According to SOGGA, Li3Ru (P6_3/mmc) (on the lattice of Mg3Ru) has a calculated E_gap of 0.00 eV.
At the HSE06 level, CaY2InO (P4/mmm) shows a calculated E_gap of 0.00 eV.
According to HSE06, In4BAs4Sb (R3m) (at 3 GPa) has a calculated E_gap of 0.00 eV.
When HfS2 (P-3m1) is measured, the band gap is 1.9 eV. At the PBEsol level, HfS2 (Pbca) shows a calculated E_gap of 1.02 eV.
At the r2SCAN level, BaRa3F8 (Pm-3m) shows a calculated E_gap of 6.71 eV.
According to r2SCAN, RuCoGaGe (F-43m) has a calculated E_gap of 0.00 eV.
At the evGW0@r2SCAN level, K2NiF4-type Ba2SnO4 shows a calculated E_gap of 4.90 eV.
At the DD-RSH-CAM level, CaICl (C2/m) shows a calculated E_gap of 6.86 eV.